{"formula": "N vacancy near the interface of SiO2 on Si3N4 (model 2)", "case": "2.2 Å into the amorphous Si3N4 from interface 2, at a site bonded to 3 Si", "xc": "HSE06 hybrid DFT", "remark": "one site in one model; this method missed its lab check", "trap energy ET − EV for the +1/-1 transition, with respect to the a-Si₃N₄ valence band [eV]": 2.84, "(+1/-1) charge transition level below the CBM of amorphous Si₃N₄ [eV]": 1.60, "trap energy ET − EV for the +1/-1 transition, with respect to the a-SiO₂ valence band [eV]": 5.46, "(+1/-1) charge transition level below the CBM of amorphous SiO₂ [eV]": 2.01}
{"formula": "H_i point defect near the interface of a-Al₂O₃ on a-Si₃N₄", "case": "4.6 Å into the amorphous Al2O3 from interface 1, bonded to 1 O at charge +1, bonded to 1 Al at charge -1", "xc": "r2SCAN meta-GGA", "remark": "one site in one model; its depth differs with its charge; the same calculation in HSE06 missed its lab check", "trap energy ET − EV for the +1/-1 transition, with respect to the a-Si₃N₄ valence band [eV]": 0.52}